Calculated properties

Zr15FePb16O48 [P1] / DFT (r2SCAN) (remark: the magnetic order is undecided) / total magnetic moment per atom: 0.1 μ_B/atom
Ga2Sr2O5 [Pbca], interstitial Ga / r2SCAN, against HSE06's band edges / deepest defect level measured from the nearest band edge: 1.81 eV